Crystal & Space group & System & Functional & Remark & Result \\
\hline
monoclinic hafnium oxide & - & H-In pair (H(i)–In(Hf)), total spin moment of 1 μB in the -1 charge state and 0 μB in the -2 charge state, with a metastable structure in the -2 charge state & r2SCAN + one-dimensional multiphonon theory with HSE06 coupling & one charge is never the lowest (negative U); the pair isn't bound at some charges; one charge would lose its carrier to a band; such values missed their lab check badly, and real capture can be far faster & direct MPE electron capture cross section at 300 K (initial charge -1) 3.3e-22 cm² \\
monoclinic IGZO & P2/m & N-Mg pair (N(O)–Mg(Zn)), ordered-cation cell, O site, neighbours 2 Ga + 2 Zn, d_avg = 2.03 Å, M = 1 μB (q = +2), M = 0 μB (q = +1), metastable at q = +2 & HSE06 + one-dimensional multiphonon theory & one charge is never the lowest (negative U); the pair isn't bound at some charges; other routes probably dominate; depends on where the coupling is taken; such values missed their lab check badly, and real capture can be far faster & direct MPE electron capture cross section at 300 K (initial charge +2) 1.4e-15 cm²; direct MPE electron capture cross section at 150 K (initial charge +2) 2.1e-15 cm²; direct MPE electron capture cross section at 450 K (initial charge +2) 1.1e-15 cm²; Cn (300 K, direct multiphonon capture, defect charge q = +2 before capture) 3.2e-08 cm³/s; apparent activation energy for thermally activated electron capture, from σn(T) near 300 K, capture at charge +2 -0.01 eV \\
m-zirconia & - & Se-for-O substitution, O site with Zr coordination number 3 and average bond distance 2.09 Å, supercell moment 0 μB for charge +4, 1 μB for charge +3, metastable atomic arrangement for charge +4 & DD-r2SCAN + one-dimensional multiphonon theory with HSE06 coupling & it has rearranged away from the named sites; one charge is never the lowest (negative U); other routes probably dominate; depends on where the coupling is taken; such values missed their lab check badly, and real capture can be far faster & direct MPE electron capture cross section at 300 K (initial charge +4) 1.7e-22 cm² \\
3C-silicon carbide & - & Au-for-Si substitution, N↑ − N↓ equivalent to 3 μB at q = 0 and 2 μB at q = -1 & r2SCAN + one-dimensional multiphonon theory with HSE06 coupling & the spin is unsure; from an extrapolated curve; other routes probably dominate; such values missed their lab check badly, and real capture can be far faster & hole trapping cross-section at 300 K, direct multiphonon mechanism, trap charge -1 before capture 3.9e-21 cm² \\
tetragonal strontium titanate & - & Mo-for-Ti substitution, N↑ − N↓ equivalent to 1 μB at q = +1 and 2 μB at q = 0 & HSE06 + one-dimensional multiphonon theory & the carrier changes its orbital on the way; depends on the cell's size; may include a distortion of the host itself; such values missed their lab check badly, and real capture can be far faster & direct MPE electron capture cross section at 300 K (initial charge +1) 1.1e-14 cm²; direct MPE electron capture cross section at 450 K (initial charge +1) 8.9e-15 cm²; Cn (300 K, direct multiphonon capture, defect charge q = +1 before capture) 1.3e-07 cm³/s; apparent activation energy for thermally activated electron capture, from σn(T) near 300 K, capture at charge +1 -0.02 eV \\
β-silicon nitride & - & H-Ge pair (H(i)–Ge(Si)), total spin moment of 1 μB in the -2 charge state and 0 μB in the -3 charge state, with a metastable structure in the -3 charge state & HISS + one-dimensional multiphonon theory with HSE06 coupling & it has rearranged away from the named sites; one charge is never the lowest (negative U); the pair isn't bound at some charges; the repulsion is overstated; depends on where the coupling is taken; such values missed their lab check badly, and real capture can be far faster & direct MPE electron capture cross section at 300 K (initial charge -2) 3.2e-23 cm² \\
corundum (alumina) & - & Li-for-Al substitution, N↑ − N↓ equivalent to 1 μB at q = -1 and 0 μB at q = -2 & r2SCAN + one-dimensional multiphonon theory with HSE06 coupling & less sure for a partly filled level; from an extrapolated curve; near or past the s-wave limit, so it only shows fast capture; such values missed their lab check badly, and real capture can be far faster & hole trapping cross-section at 300 K, direct multiphonon mechanism, trap charge -2 before capture 3.6e-14 cm² \\
β-Ga2O3 & C2/m & F on O's site next to a vacancy of Ga, on the Ga site with 4 O neighbours at a mean 1.84 Å and the O site with 3 Ga neighbours at a mean 1.91 Å, net spin 1 μB at charge -1 and 0 μB at charge -2, in a metastable form at charge -2 & r2SCAN + one-dimensional multiphonon theory with HSE06 coupling & the host also self-traps holes; from an extrapolated curve; other routes probably dominate; such values missed their lab check badly, and real capture can be far faster & hole trapping cross-section at 300 K, direct multiphonon mechanism, trap charge -2 before capture 3e-15 cm² \\
zinc-blende ZnSe & F-43m & Pb-for-Zn substitution, N↑ − N↓ equivalent to 1 μB at q = +1 and 0 μB at q = 0 & r2SCAN + one-dimensional multiphonon theory with HSE06 coupling & other routes probably dominate; such values missed their lab check badly, and real capture can be far faster & hole trapping cross-section at 300 K, direct multiphonon mechanism, trap charge 0 before capture 2.8e-19 cm² \\
hexagonal La2O3 & P-3m1 & N on O's site, net spin 0 μB at charge +1 and 1 μB at charge 0, in a metastable form at charge 0 & HISS + one-dimensional multiphonon theory with HSE06 coupling & one charge is never the lowest (negative U); such values missed their lab check badly, and real capture can be far faster & direct MPE electron capture cross section at 300 K (initial charge +1) 1.8e-14 cm² \\
rutile titanium dioxide & - & Ni-for-Ti substitution, N↑ − N↓ equivalent to 0 μB at q = 0 and 1 μB at q = -1 & DD-r2SCAN + one-dimensional multiphonon theory with HSE06 coupling & the same atoms are lower as another defect; the spin is unsure; a lower electronic state was found; depends on the cell's size; the host also self-traps holes; other routes probably dominate; such values missed their lab check badly, and real capture can be far faster & hole trapping cross-section at 300 K, direct multiphonon mechanism, trap charge -1 before capture 3e-19 cm² \\
ZrSiO4 & I41/amd & vacancy of Si, net spin 1 μB at charge -3 and 0 μB at charge -4 & DD-r2SCAN + one-dimensional multiphonon theory with HSE06 coupling & one charge is never the lowest (negative U); from an extrapolated curve; other routes probably dominate; such values missed their lab check badly, and real capture can be far faster & hole trapping cross-section at 300 K, direct multiphonon mechanism, trap charge -4 before capture 2.3e-21 cm² \\